Within DFT (LDA), a (010)-oriented surface of arsenopyrite-type FeSSb (11.7 Å film) (remark: doubtful) is found to have an ionisation energy of 4.80 eV. An atomically thin sheet of cadmium chloride (CdCl₂) (space group R3̄m) (3 layers) was studied in r²SCAN+D3(BJ), where its ionisation energy equals 8.33 eV. Mo substituting for Re in BaSrLiReO6 (space group F-43m) (1 in 4) was studied in DFT (PBE), where its a equals 8.082 Å, its mean dopant–neighbour distance over the 6 closest atoms equals 1.931 Å and its relative change in volume per atom equals 0.255 %. Within PBE+D3(BJ), a (112̄0)-oriented surface of akimotoite (magnesium metasilicate) (space group R3̄) (9.4 Å film) is found to have an ionisation energy of 6.67 eV.